tetragonal P42/nmc HfO<sub>2</sub> with N occupying 3.12% of anion sites and compensating V_O on 1.56% of O sites, pseudomorphic to the polar phase's (111) plane biaxially strained by -2%, adopting its own minimum-energy orientation, Hf<sub>32</sub>O<sub>61</sub>N<sub>2</sub> cell
functional: r2SCAN
remark: the same calculation in r2SCAN+rVV10 missed its lab check; the tetragonal cell is distorted, and is tetragonal only on average
relative energy with respect to the ferroelectric Pca2_1 film: 27.3 meV per formula unit

polar orthorhombic (Pca21) Hf<sub>0.5</sub>Zr<sub>0.5</sub>O<sub>2</sub> with Sr on 3.12% of the cation sites and compensating vacancies on 1.56% of the O sites, in-plane cell vectors of the polar phase's (111) plane scaled by +2% biaxial strain, own orientation of lowest energy, one special quasi-random Zr<sub>16</sub>Hf<sub>15</sub>SrO<sub>63</sub> cell
functional: LDA
remark: not checked against measurements
relative energy with respect to the ferroelectric Pca2_1 film: 0.0 meV per formula unit

antipolar Pbca phase of HfO<sub>2</sub> with Er substituted on 6.25% of the cation sites and 1.56% of the O sites vacant for charge compensation, in-plane cell vectors of the polar phase's (111) plane scaled by +2% biaxial strain, own orientation of lowest energy, one special quasi-random Hf<sub>30</sub>Er<sub>2</sub>O<sub>63</sub> cell
functional: HSE06 on r²SCAN+rVV10 geometries
remark: not checked against measurements
relative energy with respect to the ferroelectric Pca2_1 film: -6.4 meV per formula unit

polar orthorhombic (Pca21) ZrO<sub>2</sub> with Zn on 3.12% of the cation sites and compensating vacancies on 1.56% of the O sites, in-plane cell vectors of the polar phase's (001) plane scaled by 0% biaxial strain, own orientation of lowest energy, one special quasi-random Zr<sub>31</sub>ZnO<sub>63</sub> cell
functional: LDA
remark: not checked against measurements
relative energy with respect to the ferroelectric Pca2_1 film: 0.0 meV per formula unit

antipolar orthorhombic (Pbca) HfO2 with Y on 6.25% of the cation sites and compensating vacancies on 1.56% of the O sites, clamped to the polar phase's (001) plane at -3% biaxial strain, in its own lowest orientation, one quasi-random Hf30Y2O63 cell
functional: HSE06 on r²SCAN+rVV10 geometries
remark: not checked against measurements
relative energy with respect to the ferroelectric Pca2_1 film: -88.1 meV per formula unit

Hf<sub>0.5</sub>Zr<sub>0.5</sub>O<sub>2</sub> in the tetragonal P42/nmc structure with Ba replacing 3.12% of the cations, charge-balanced by vacancies on 1.56% of the O sites, in-plane cell vectors of the polar phase's (111) plane scaled by +2% biaxial strain, own orientation of lowest energy, one special quasi-random Zr<sub>16</sub>Hf<sub>15</sub>BaO<sub>63</sub> cell
functional: PBEsol
remark: the same calculation in r2SCAN+rVV10 missed its lab check; the tetragonal cell is distorted, and is tetragonal only on average
relative energy with respect to the ferroelectric Pca2_1 film: 31.8 meV per formula unit

non-polar orthorhombic (Pbcn) HfO2 with La on 6.25% of the cation sites and Ta on 6.25% of the cation sites, clamped to the polar phase's (001) plane at -2% biaxial strain, in its own lowest orientation, one quasi-random Hf28La2Ta2O64 cell
functional: r2SCAN
remark: not checked against measurements
relative energy with respect to the ferroelectric Pca2_1 film: -26.3 meV per formula unit

polar orthorhombic ZrO<sub>2</sub> with Ce substituting for 12.5% of the cations, in-plane cell vectors of the polar phase's (001) plane scaled by -2% biaxial strain, own orientation of lowest energy, one special quasi-random Zr<sub>28</sub>Ce<sub>4</sub>O<sub>64</sub> cell
functional: r2SCAN
remark: not checked against measurements
relative energy with respect to the ferroelectric Pca2_1 film: -22.7 meV per formula unit